First-principles data

Crystal	Symmetry	Theory	Remark	E_f [eV per atom]
lanthanum oxide (LaO2)	P-1, no. 2	vdW-DF2	doubtful: it includes the strain energy of another functional's geometry	-3.15
lanthanum aluminum sulfide (LaAlS3)	R-3c, no. 167	LDA	-	-1.72
Co2NiPt7Pd2	I4mm	HSE06	doubtful: it includes the strain energy of another functional's geometry	-0.27
C2Si3Ta2Zr4	C2, no. 5	MACE-MPA-0 (machine-learned potential)	-	-0.39
YRu4As6P6	R-3	SevenNet-l3i5 (machine-learned potential)	-	-0.54
N2STe2Y4	C2/m, no. 12	WC	-	-1.77
magnesium lead sulfide (MgPb6S7)	C2/m, no. 12	PBEsol	-	-0.67
intermetallic W2Mo4RuIr	Pmmm, no. 47	TPSS	doubtful: it includes the strain energy of another functional's geometry	0.01